Simulation summary

optB86b-vdW predicts that a bilayer of α-In2Se3-type In2S3 (fourfold side down) on α-In2Se3-type In2S3 (fourfold side up) in AcBbA AbBcA stacking (under 4 GPa of vertical compressive stress, atomic planes lettered upward, capitals mark anions) (remark: not checked against measurements; a layer's own planes slip at some shifts, so it may keep its form only by symmetry) has an energy (enthalpy) relative to AcBbA BcCaB stacking of 330.32 meV per unit cell and a distance from the top atomic plane of the lower layer to the bottom atomic plane of the upper layer of 3.244 Å.
dielectric-dependent r2SCAN hybrid on r2SCAN geometries gives V_C at the Si core of the vacancy-type Frank partial in carborundum (SiC) (P6₃mc, hexagonal) (4H polytype, b = 1/4[0001], line direction ⟨11-20⟩, fault plane (0001), lowest-energy core found, one defect every 12.3 Å along the line) (remark: the same calculation in r2SCAN missed its lab check in Si; may include the metastable core's own relaxation) a segregation energy from the bulk (charge state +2) to the dislocation core (charge state 0), Fermi level at mid-gap, sign chosen so that positive means attraction of 2.90 eV.
HSE06-D3(BJ)//r2SCAN+rVV10 predicts that the reaction Cl* + H* → HCl(g) (recombinative desorption) at neighbouring atoms of two dimers in one row (Ge-Cl and Ge-H) on otherwise uncovered Ge₀.₈₇₅Sn₀.₁₂₅(001)-2×1, commensurate with the germanium lattice at −1.9% strain (2.56 nm² surface cell) (remark: not checked against measurements; a state with two lone dangling bonds may have a lower, spin-polarized form; one random arrangement of the alloy) has a reaction energy ΔEr to the isolated products of 1.72 eV, a ΔE_rxn (adsorbed products, before desorption) of 1.41 eV and a product desorption energy of 0.31 eV.
r2SCAN+rVV10 predicts that the band of the Si-N stretch of NH2 bonded to Hf and Si (mixed with the Si-N stretch of NH bonded to Hf and Si; symmetric Si-N stretch of N bonded to Hf and two Si; the higher in wavenumber of 2 such; 2 modes per cell) at the reacting site after the step N-H* + N-HfCl3* → (N)2HfCl2* + HCl (earlier: HfCl4 binds at N-H and loses Cl as HCl) on (0001) surface of β-Si₃N₄ bearing 6.0 NH₂ and 6.0 NH per square nanometer (cell area 1.5 nm²) (remark: such values missed their lab check in r2SCAN+rVV10; the product may have lower forms) has a lowest harmonic frequency in the band of 810 cm^-1, an upper end of the band's harmonic frequency range of 823 cm^-1, a harmonic frequency (E ⊥ surface) of 822 cm^-1 and a harmonic IR band position for light polarized parallel to the surface of 817 cm^-1.
TASK on r2SCAN geometries predicts that R3m-phase InGaZnO₄ doped on the Ga site at Sb/(Sb + Ga) = 25 at.% (3.1×10²¹ Sb atoms/cm³) (crystalline, Ga and Zn in distinct layers, ordered neutral dopants, lattice constants fixed at pristine r2SCAN values, dopant site symmetry m, SOC neglected) (remark: not checked against measurements) has a v_doped/v_undoped (conduction band velocity, supercell folding corrected, at the filling level for one electron per dopant) of 0.93, a Bloch spectral weight of the unfolded CB where EF would lie if each dopant donated one electron of 55 %, a site-projected CB weight on Sb (at the filling level for 1 electron/dopant) of 8.0 % and a fraction of the conduction band on the replaced host atom prior to doping, at the filling level for one electron per dopant of 4.8 %.
LAK on r2SCAN geometries predicts that an O atom (bonded to 2 Ga and 1 Zn; 2.85 Å from the defect) at interstitial H (charge -1; as H on metal; nearest metals Ga at 1.5 Å, Zn at 2.3 Å, Ga at 3.1 Å, Ga at 3.2 Å and Ga at 3.2 Å) in a-InGaZnO (In:Ga:Zn = 1:2:1) (remark: such values missed their lab check; a learned potential made the glass; usually not the lowest form at this charge) has a ¹⁷O quadrupolar coupling constant C_Q of 4.94 MHz.
rev-vdW-DF2 gives the band of the antisymmetric C-H stretch of CH3 bonded to C (mixed with the symmetric C-H stretch of CH2 bonded to C and Ir; 2 modes per cell) at the reacting site before the step Et* + H* → C2H6 (earlier: C2H6 dissociates at a bond to H) on pristine Ir(111) slab (cell area 1.0 nm²) a mean bond length ⟨r⟩ of the stretching bonds of 1.108 Å.
ωB97M-V//ωB97X-D3(BJ) gives the gas-phase protolysis PtH(MeCp)(CH3)2 + H2 → PtH2(MeCp)(CH3) + CH4 (remark: this method missed its lab check on transition metals' reaction enthalpies) a 298 K reaction enthalpy of -80.1 kJ mol⁻¹, a reaction Gibbs free energy (T = 100 °C, p = 1 bar) of -85.5 kJ mol⁻¹, a reaction Gibbs free energy (T = 200 °C, p = 1 bar) of -86.7 kJ mol⁻¹, a reaction Gibbs free energy (T = 300 °C, p = 1 bar) of -87.5 kJ mol⁻¹ and a reaction Gibbs free energy (T = 400 °C, p = 1 bar) of -88.2 kJ mol⁻¹.
ωB97X-D3(BJ) gives gaseous YCl2(NHtBu)⁻ (doublet, anion of: (tert-butylamido)dichloroyttrium) a vibrational zero-point energy of 3.780 eV.
r2SCAN on HSE06 geometries gives Ga on Hf's site next to W on Hf's site in HfZrO4 (Pc) (polar orthorhombic phase, Hf and Zr in alternate (001) planes, charge 0, spin 1/2, about C1 symmetry, nucleus: Zr with 7 O at 2.02 to 2.32 Å, 3.46 Å from the atom with the most spin) an atomic spin population (Voronoi partitioning) of 0.005 electrons.
RPBE//rev-vdW-DF2 predicts that the formation of COOH* and H* from HCOOH* on the Rh(111) slab with Cp preadsorbed at a surface density of 1.3 nm⁻² (surface cell area 1.57 nm²) (remark: not checked against measurements) has a reaction energy at infinite separation of the adsorbed species of -0.48 eV.
TASK on r2SCAN geometries predicts that Ge_B-doped cubic BN (F-43m) at 1.56% B-site occupancy (1.3×10^21 cm^-3) (periodically repeated neutral dopants, lattice constants fixed at the undoped r2SCAN values, no SOC) (remark: not checked against measurements) has a penetration of the Fermi level into the rigid conduction band of the undoped host filled with as many electrons of 0.508 eV and a rigid-band DOS at EF of the host at the same n-type carrier concentration of 4.1e+21 per eV per cm³.
r2SCAN on HSE06 geometries predicts that a magnesium dopant on an aluminum site next to a gallium dopant on an aluminum site (Mg_Al–Ga_Al) in θ-aluminium oxide (C2/m, monoclinic) (charge 0, spin 1/2, on the Al site with 4 O at a mean 1.77 Å and the Al site with 6 O at a mean 1.93 Å, about C1 symmetry, nucleus: Mg with 6 O at 1.96 to 2.13 Å, part of the defect, 2.13 Å from the atom with the most spin) (remark: HSE06, which gave the structure, may spread the hole too far; the isotropic part lacks core polarization) has an A_iso(²⁵Mg) of 1.66 MHz and an anisotropic ²⁵Mg hyperfine coupling constant b (A∥ = a + 2b) of -0.14 MHz.
r2SCAN+rVV10 predicts that restructured pre-fluorinated w-ZnO(10-10) carrying F, after O-to-F exchange of 3.0 O nm⁻² at 2 F per O removed (1.34 nm² surface cell) (remark: a rebuilt layer, which a real surface needn't reach) has a vacuum level shift relative to the unmodified surface, referenced to the electrostatic potential deep in the slab of 0.43 eV.
DD-r2SCAN gives fluorine in an interstitial position next to a vacancy on the gallium sublattice (Fᵢ–V_Ga) in gallium(III) nitride (GaN) (N↑ − N↓ equivalent to 2 μB at q = 0 and 1 μB at q = -1) (remark: the same atoms are lower as another defect; the spin is unsure; the carrier changes its orbital on the way; from an extrapolated curve; such barriers missed their lab check, and real ones can be far lower) a height of the crossing point above the initial-state minimum in the configuration coordinate diagram, electron capture at q = 0 of 0.56 eV.
r2SCAN+rVV10 gives the band of the C-H stretch of CH bonded to two C and O (one mode per cell) at the reacting site before the step O-AlMe(OiPr)* + H2O → O-Al(OH)(OiPr)* + CH4 (earlier: AlMe2(OiPr) monomer binds at O-H and loses Me as CH4) on amorphous InGaZnO4 with 6.9 OH per nm² (1.2 nm² cell) (remark: one small patch, and a learned potential made the glass) a mean bond length ⟨r⟩ of the stretching bonds of 1.098 Å and a k∥ (Cartesian, interatomic, along the bond) of 28.5 eV/Å².